Calculated properties

* K2MgH4(210) surface (Pnma, no. 62): r2SCAN specific surface energy 0.25 J m⁻²
* tricobalt boride(112) surface (I4/mcm, no. 140): r2SCAN specific surface energy 2.47 J m⁻²
* CsThIr4Ge4(001) surface (P4/nmm, no. 129): PBEsol specific surface energy 0.33 J m⁻²
* CsLaZnTe3(011) surface (Cmcm, no. 63): r²SCAN+rVV10 specific surface energy 0.39 J m⁻²
* 1T-SnSe2 (P-3m1), (0001) surface: r²SCAN+rVV10 specific surface energy 0.14 J m⁻²
* Y2Ni2O7(331) surface (Fd-3m, no. 227), without spin polarization: r2SCAN (remark: may be polar) specific surface energy 1.71 J m⁻²
* HfB2O5 (P21/c), (11-1) surface: r2SCAN specific surface energy 1.15 J m⁻²
* FeNi4N(010) surface (Cmmm, no. 65): r2SCAN specific surface energy 0.47 J m⁻²
* Li3In3SiTe4Se4(10-1) surface (P2, no. 3): r²SCAN+rVV10 specific surface energy 0.49 J m⁻²
* MgTa36Si17C18(10-10) surface (P-6m2, no. 187): r2SCAN specific surface energy 2.07 J m⁻²
* Al2C(20-21) surface (P63/mmc, no. 194): r2SCAN specific surface energy 1.58 J m⁻²
* Li3MgTaO5(010) surface (P-1, no. 2): PBEsol specific surface energy 0.83 J m⁻²
* ε-iron monosilicide(210) surface (P213, no. 198): r2SCAN specific surface energy 2.13 J m⁻²
* chromium diboride(10-11) surface (R-3m, no. 166): r2SCAN specific surface energy 2.66 J m⁻²
* Li12Ag12Cu10Se3I32(001) surface (P2, no. 3): r²SCAN+rVV10 specific surface energy 0.07 J m⁻²
* Sc2NiGe6 (Cmmm), (061) surface, no spin: r2SCAN specific surface energy 1.14 J m⁻²
* Fe13Co3(210) surface (P4/mmm, no. 123): r2SCAN specific surface energy 2.70 J m⁻²
* Li3Ni2ZnAs3(011) surface (Amm2, no. 38), without spin polarization: r²SCAN+rVV10 specific surface energy 1.02 J m⁻²
* Zr3SnC2(10-11) surface (P63/mmc, no. 194): r2SCAN specific surface energy 1.94 J m⁻²
* BaNd2Ir2H12Te(10-12) surface (P-3m1, no. 164): r2SCAN specific surface energy 0.39 J m⁻²
* KCoGa6 (P4/mmm), (103) surface: r²SCAN+rVV10 specific surface energy 0.90 J m⁻²
* LiNiSn(210) surface (F-43m, no. 216), without spin polarization: r2SCAN specific surface energy 0.62 J m⁻²
* copper vanadium telluride(10-11) surface (P3m1, no. 156): r²SCAN+rVV10 specific surface energy 0.40 J m⁻²
* Ca3HgO2(O2)2(10-1) surface (C2, no. 5): r2SCAN specific surface energy 0.49 J m⁻²
* Mg2ZnF6(100) surface (P42/mnm, no. 136): r2SCAN specific surface energy 0.80 J m⁻²
* CuZr2S4 (Fd-3m), (310) surface: r2SCAN specific surface energy 0.79 J m⁻²
* LuAgS2(001) surface (Pnma, no. 62): r2SCAN (remark: perhaps lowered by a distortion) specific surface energy 0.64 J m⁻²
* Y3Ni3Ir (R-3), (11-20) surface, no spin: r2SCAN specific surface energy 1.15 J m⁻²
* Ti4Re2O(110) surface (Fd-3m, no. 227): r2SCAN specific surface energy 2.32 J m⁻²
* Ir2Be(0001) surface (P-3m1, no. 164): r²SCAN+rVV10 specific surface energy 1.76 J m⁻²
* K3SbSe3(111) surface (P213, no. 198): r²SCAN+rVV10 specific surface energy 0.37 J m⁻²
* Sr2As7I(100) surface (P21/m, no. 11): r2SCAN specific surface energy 0.22 J m⁻²